DFT results

ordered AuAlSe1.5Te0.5 (space group C2, No. 5) by HSE06 -> calculated smallest valence-to-conduction band gap at the same k-point 1.917 eV
Al1 Ga2 Ta1 (space group I-4m2, No. 119) by HSE06 -> elastic constant C33 302.3 GPa, elastic constant C44 97.67 GPa, Poisson's ratio (Voigt–Reuss–Hill average) 0.206, aggregate compressional wave velocity VP 5.564 km/s, vt (polycrystal) 3.386 km/s, Debye temperature from elastic constants 445.4 K
LaYSeS (space group R3m) by r2SCAN -> formation energy -2.27 eV/atom
Ge3 S2 Se4 (space group P3m1, No. 156) by TPSS -> electronic DOS in a window of about ±0.2 eV centered on the Fermi energy 0.147 states/eV per atom
Zr4TiZn (space group P4/mmm) by MACE-MPA-0 (machine-learned potential) (remark: doubtful: it relaxed to a cell whose proportions differ from the given one's by over 8%) -> elastic constant C44 59.42 GPa, Poisson's ratio (Voigt–Reuss–Hill average) 0.362, aggregate compressional wave velocity VP 4.595 km/s, vt (polycrystal) 2.138 km/s, Debye temperature from elastic constants 260.5 K
Hf2 Nb1 O8 Sn1 (space group Cmm2, No. 35) by PBEsol -> electronic DOS in a window of about ±0.4 eV centered on the Fermi energy 0.217 states/eV per atom, Hill-averaged shear modulus GH 90.88 GPa, E_Hill 233.9 GPa, Poisson's ratio (Voigt–Reuss–Hill average) 0.287, aggregate compressional wave velocity VP 6.247 km/s, vt (polycrystal) 3.416 km/s
Na2PdS2 (space group Cmc21) by r2SCAN -> average electron effective mass 0.70 mₑ
HfTi2Ag3 (space group P4/mmm) by r2SCAN -> formation energy 0.14 eV/atom
O2 S1 Sc2 (space group P-3m1, No. 164) by PBEsol -> calculated smallest valence-to-conduction band gap at the same k-point 2.831 eV
Co3 Pt1 Si4 (space group R3, No. 146) by PBEsol -> elastic constant C33 381.6 GPa, elastic constant C44 83.48 GPa, Poisson's ratio (Voigt–Reuss–Hill average) 0.333, aggregate compressional wave velocity VP 6.338 km/s, vt (polycrystal) 3.172 km/s, Debye temperature from elastic constants 469.8 K
PtTe5 (space group P2/m), +3.38% shear strain between [010] and [100] by HSEsol -> calculated band gap 0.00 eV
Ba1 Cl5 F1 Si1 (space group I4mm, No. 107) by AM05 (remark: doubtful) -> mh* (harmonic average over directions) 2.507 mₑ